{"compound": "elementary step cyclo[C(C(CH2)(CH3))CH(O)CHC(CH2)CHCH]* -> cyclo[C(C(CH2)2)CH(O)CHC(CH2)CHCH]* + H* on the Ru(0001) surface", "method": "rev-vdW-DF2", "remark": "not checked against measurements", "reaction energy at infinite separation of the adsorbed species [eV]": -0.66}
{"compound": "C2(ads) → 2 C(ads) on Mo(110)", "method": "r2SCAN+rVV10//rev-vdW-DF2", "remark": "not checked against measurements", "reaction energy at infinite separation of the adsorbed species [eV]": 0.10}